Simulation summary

VGeAs in I4mm / HSE06 (remark: doubtful: the run may have ended in a false, metastable or unconverged electronic or spin state) / heat of formation -0.22 eV/atom
CaCuBN in P4/nmm / LDA / heat of formation -0.85 eV/atom
AuAlS2 in Pccm / vdW-DF3-opt1 / heat of formation -0.78 eV/atom
YTiHfIr2 in I-4m2 / HSE06 (remark: doubtful: it includes the strain energy of another functional's geometry) / heat of formation -0.91 eV/atom
Mg<sub>2</sub>HfTiN<sub>4</sub> in P2/m, No. 10 / PET-OMat-S (machine-learned potential) / heat of formation -1.43 eV/atom
ZrMoWO<sub>8</sub> in P3m1, No. 156 / rVV10 (remark: doubtful: it relaxed to a cell whose proportions differ from the given one's by over 8%) / heat of formation -2.58 eV/atom
Pb<sub>3</sub>Sn<sub>2</sub>S<sub>5</sub> in Immm, No. 71 / AM05 / heat of formation -0.44 eV/atom
MnCoSe<sub>2</sub> in P-4m2, No. 115 / optB86b-vdW (remark: doubtful) / heat of formation -0.31 eV/atom
ScAuTe2 in R-3m / r2SCAN / heat of formation -0.84 eV/atom
Ru<sub>3</sub>CuAl<sub>4</sub> in P4/mmm, No. 123 / PBEsol / heat of formation -0.60 eV/atom
InGaB2Sb4 in Amm2 / PET-MAD-S 1.6 (machine-learned potential) / heat of formation 0.25 eV/atom
Nb<sub>2</sub>Mo<sub>4</sub>IrPt in Pm, No. 6 / r2SCAN / heat of formation -0.23 eV/atom
Al3BSb2As2 in Amm2 / r2SCAN / heat of formation -0.12 eV/atom
Cd<sub>2</sub>HgIn<sub>3</sub>Sb<sub>3</sub>S<sub>3</sub> in Cm, No. 8 / TPSS (remark: doubtful: it includes the strain energy of another functional's geometry) / heat of formation -0.22 eV/atom
Au<sub>3</sub>NbSe<sub>2</sub>Te<sub>2</sub> in Cmm2, No. 35 / SOGGA (remark: doubtful: it includes the strain energy of another functional's geometry) / heat of formation -0.23 eV/atom
Ti2As in I4/mmm / PBEsol / heat of formation -0.92 eV/atom